Computed values

1. As, (11-20)-oriented film, t ≈ 10 Å, outermost As atoms replaced with Sb: r2SCAN+rVV10 EA 3.98 eV